First-principles data

rev-vdW-DF2 predicts that the bond-breaking step that turns adsorbed CH3NH2 into adsorbed CH3NH plus hydrogen adatom on Al/Ru-terminated RuAl(110) (remark: this method missed its lab check) has an activation barrier relative to the adsorbed reactant of 1.09 eV and a saddle-point energy with respect to the gaseous reactant of -0.15 eV.
optB88-vdW//rev-vdW-DF2 gives the reaction Ni(NO)* → Ni* + NO* on Al-terminated NiAl(100) (remark: the same calculation in rev-vdW-DF2 missed its lab check) an activation barrier relative to the adsorbed reactant of 0.83 eV.
r²SCAN+rVV10//rev-vdW-DF2 gives Ru(acac)2(CO)2(ads) → Ru(acac)2(CO)(ads) + CO(ads) on Al-precovered Ru(0001) (13.2 Al/nm²) (1.59 nm² cell, acac: acetylacetonate) (remark: the same calculation in rev-vdW-DF2 missed its lab check on clean surfaces' barriers; the surface itself rearranges; the barrier may be far too high, as the path may not begin at the reactant's lowest pose; the search may have missed a lower arrangement of the layer) an activation barrier relative to the adsorbed reactant of 1.82 eV.
optB88-vdW//rev-vdW-DF2 predicts that the reaction MoH2Cp2* → MoH2(cyclo[CCHCHCHCH])(Cp)* + H* on Mo(110) (remark: the same calculation in rev-vdW-DF2 missed its lab check; an adsorbate's ring lies on the surface, and has nearly left its metal; it probably has a faster way to split) has an activation barrier relative to the adsorbed reactant of 1.02 eV.
RPBE//rev-vdW-DF2 predicts that the conversion of surface-bound SiH3N(C(CH3)(NCH(CH3)2))(CH(CH3)2) to surface-bound SiH2N(C(CH3)(NCH(CH3)2))(CH(CH3)2) plus one hydrogen adatom on the cobalt/silicon-terminated (110) face of CoSi2 (remark: a lower, chelated state may have been missed; it probably has a faster way to split; the reactant is unbound in this method, so this means little; the top lies below the separated reactants or products) has an activation barrier relative to the adsorbed reactant of -0.23 eV.
rev-vdW-DF2 gives the reaction CH2CCHCCH2* → CH2CCCCH2* + H* on Sc/Si-terminated ScSi(010) (axes c < a < b) (remark: this method missed its lab check) an activation barrier relative to the adsorbed reactant of 1.33 eV.
r²SCAN+rVV10//rev-vdW-DF2 gives the loss of one N atom from adsorbed N2O to the Ir(111) surface, leaving NO* and N*, at a CO precoverage of 7.8 per nm² (slab cell with a surface area of 1.03 nm²) (remark: the same calculation in rev-vdW-DF2 missed its lab check on clean surfaces' barriers; the layer rearranges into a higher form than its reference, and a lower one may exist; the barrier may be too high, as the path starts above the reactants' lowest state) an activation barrier relative to the adsorbed reactant of 0.68 eV.
r²SCAN+rVV10//rev-vdW-DF2 gives SiBr2I* → SiBrI* + Br* on the Mo/Si-terminated (110) surface of tetragonal MoSi2 (remark: the same calculation in rev-vdW-DF2 missed its lab check) an activation barrier relative to the adsorbed reactant of 0.09 eV.
rev-vdW-DF2 gives HfNI2* → HfI2* + N* on the Hf/N-terminated HfN(100) surface (remark: this method missed its lab check) an activation barrier relative to the adsorbed reactant of 3.16 eV.
optB88-vdW//rev-vdW-DF2 predicts that the reaction Ti(CH3)* → Ti* + CH3* on Si/Ti-terminated C54-TiSi2(131) (axes a < b < c) (remark: the same calculation in rev-vdW-DF2 missed its lab check) has an activation barrier relative to the adsorbed reactant of 0.85 eV.
r²SCAN+rVV10//rev-vdW-DF2 gives the cleavage of AlHI2* into AlI2* and H* on the Al/Cu-terminated (101) surface of θ-phase CuAl2 (remark: the same calculation in rev-vdW-DF2 missed its lab check) an activation barrier relative to the adsorbed reactant of 0.27 eV and a saddle-point energy with respect to the gaseous reactant of -1.76 eV.
r²SCAN+rVV10//rev-vdW-DF2 gives the reaction cyclo[CH(SiH2)CHCHCHCH]* → (Cp)* + SiH2* on Si-terminated Mo5Si3(110) (remark: the same calculation in rev-vdW-DF2 missed its lab check) an activation barrier relative to the adsorbed reactant of 1.06 eV.
optB88-vdW//rev-vdW-DF2 predicts that the reaction Ni(tmeda)Cl2* → Ni(tmeda)Cl* + Cl* on Al-terminated Ni2Al3(10-11) (tmeda: tetramethylethylenediamine) (remark: the same calculation in rev-vdW-DF2 missed its lab check; it probably has a faster way to split) has an activation barrier relative to the adsorbed reactant of 0.01 eV and a saddle-point energy with respect to the gaseous reactant of -5.02 eV.
optB88-vdW//rev-vdW-DF2 gives the dissociation step *Rh(CH2CHCH2)(CO)2 → *Rh(CO)2 + *CH2CHCH2 on H/Rh(211) with 11.2 H atoms per nm² already on the surface (slab cell with a surface area of 1.07 nm²) (remark: the same calculation in rev-vdW-DF2 missed its lab check on clean surfaces' barriers) an activation barrier relative to the adsorbed reactant of 0.35 eV and a saddle-point energy with respect to the gaseous reactant of -2.77 eV.
rev-vdW-DF2 gives bond scission in WO2Cl2* giving WO2Cl* + Cl* on Si-terminated tetragonal WSi2(112) after adsorption of an additional 14.5 Si atoms nm⁻² (slab cell with a surface area of 1.24 nm²) (remark: this method missed its lab check on clean surfaces' barriers; the surface itself rearranges; the search may have missed a lower arrangement of the layer) an activation barrier relative to the adsorbed reactant of 0.34 eV.
rev-vdW-DF2 predicts that the reaction TiCp2* → Ti(cyclo[CCHCHCHCH])(Cp)* + H* on Si-terminated TiSi(210) (axes b < c < a) (remark: this method missed its lab check; the surface itself rearranges) has an activation barrier relative to the adsorbed reactant of 0.65 eV.
r²SCAN+rVV10//rev-vdW-DF2 gives the reaction AlH2Br* → AlH2* + Br* on W(110) (remark: the same calculation in rev-vdW-DF2 missed its lab check) an activation barrier relative to the adsorbed reactant of 0.50 eV and a saddle-point energy with respect to the gaseous reactant of -3.39 eV.